Calculated properties

When Rh5Zn4In (P4/mmm) is calculated with DFT-r2SCAN, the states at the Fermi level per eV per atom of its element (Rh 4d) is 0.61, the states at the Fermi level per eV per atom of its element (Zn 3d) is 0.020, the states at the Fermi level per eV per atom of its element (In 5s) is 0.022 and the states at the Fermi level per eV per atom of its element (In 5p) is 0.15.
When La$_2$CuRhO$_6$ (#2) is calculated with r2SCAN+U, the states at the Fermi level per eV per atom of its element (La 5d) is 0.021, the states at the Fermi level per eV per atom of its element (La 4f) is 0.006, the states at the Fermi level per eV per atom of its element (Cu 3d) is 0.047, the states at the Fermi level per eV per atom of its element (Rh 4d) is 0.63 and the states at the Fermi level per eV per atom of its element (O 2p) is 0.079.
When Hf3TaMn8 (P1) is calculated with DFT-r2SCAN, the states at the Fermi level per eV per atom of its element (Hf 5d) is 0.63, the states at the Fermi level per eV per atom of its element (Ta 5d) is 0.81 and the states at the Fermi level per eV per atom of its element (Mn 3d) is 0.52.
When Sc$_8$C$_3$OS$_3$ (#166) is calculated with DFT-r2SCAN, the states at the Fermi level per eV per atom of its element (Sc 3d) is 0.59, the states at the Fermi level per eV per atom of its element (C 2p) is 0.060, the states at the Fermi level per eV per atom of its element (O 2p) is 0.014 and the states at the Fermi level per eV per atom of its element (S 3p) is 0.044.
We ran DFT-r2SCAN on HfFeIn$_5$ (#123) and found that its states at the Fermi level per eV per atom of its element (Hf 5d) is 0.65, its states at the Fermi level per eV per atom of its element (Fe 3d) is 0.86, its states at the Fermi level per eV per atom of its element (In 5s) is 0.048 and its states at the Fermi level per eV per atom of its element (In 5p) is 0.19.
When Ag$_5$MnTe$_6$ (#12) is calculated with r2SCAN+rVV10, the states at the Fermi level per eV per atom of its element (Ag 4d) is 0.15, the states at the Fermi level per eV per atom of its element (Mn 3d) is 0.28, the states at the Fermi level per eV per atom of its element (Te 5s) is 0.011 and the states at the Fermi level per eV per atom of its element (Te 5p) is 0.74.
We ran DFT-r2SCAN on NbCrPd6 (P4/mmm) and found that its states at the Fermi level per eV per atom of its element (Nb 4d) is 0.49, its states at the Fermi level per eV per atom of its element (Cr 3d) is 1.04 and its states at the Fermi level per eV per atom of its element (Pd 4d) is 0.18.
When Ca$_3$Ce$_2$UN$_6$ (#12) is calculated with DFT-r2SCAN, the states at the Fermi level per eV per atom of its element (Ca 3d) is 0.058, the states at the Fermi level per eV per atom of its element (Ce 5d) is 0.059, the states at the Fermi level per eV per atom of its element (Ce 4f) is 3.23, the states at the Fermi level per eV per atom of its element (U 6d) is 0.026, the states at the Fermi level per eV per atom of its element (U 5f) is 0.087 and the states at the Fermi level per eV per atom of its element (N 2p) is 0.013.